{"compound": "zirconium nitride ZrN", "space_group": "No. 194", "method": "DFT (PBE)", "calculated density [g/cm3]": 7.258, "unit-cell edge length a [angstrom]": 3.185, "experiment": "ZrN (phase not stated): density 7.09 g/cm³ (cubic)"}